Crystal, Space group, System, Method, Remark, Result
Mn2TeSe, P3m1, in the ferromagnetic phase, HSE03, -, magnetization M 2.50 μ_B/atom
Mg2SSe, P-4m2, -, DFT-LDA, doubtful, hole effective mass (harmonic mean over directions) 0.581 m0